DFT results

uncovered (0001) face of cobalt, surface Co atom (bonded to 9 Co, and to C of the adsorbate; 0.1 Å above the adsorbate-free surface's top heavy atom; one of 2 alike) beside intact adsorbed aniline, coverage 1.19 × 10¹⁴ cm⁻² by PBEsol ΔSCF on r²SCAN+rVV10 geometries (remark: its lab check passed, but had no case like this; its calibration, in a metal, may not carry over; about the mean of a spin-split line) → Co 2p3/2 binding energy (referenced to the Fermi level, calibrated to one measured line) 778.21 eV